First-principles data

formula	system	functional	remark	shift in the top-electrode electron injection barrier, referenced to the stoichiometric interface [eV]
(001)-oriented polar orthorhombic ZrO2 (space group Pca2_1) between short-circuited (110)-oriented molybdenum electrodes	8 cation planes thick, bcc Mo strained to fit the film, abrupt single-domain model, polarization counted from cubic fluorite, with 1/2 H added for each outermost cation at its top interface, polarized toward the top interface	LDA on r²SCAN+rVV10 geometries	not checked against measurements	-0.05
a shorted capacitor of polar (Pca21) Hf0.5Zr0.5O2 (001) between RuAl(110) electrodes	8 cation planes thick, ordered alloy, CsCl-type RuAl strained to fit the film, abrupt single-domain model, polarization counted from cubic fluorite, with 1/2 O removed for each outermost cation at its top interface, polarized toward the top interface	PBEsol on r²SCAN+rVV10 geometries	not checked against measurements	-0.04